First-principles data

YScGa2O6 in R3 was studied in GGA-PBEsol, where its cell volume per atom equals 11.2 Å³/atom.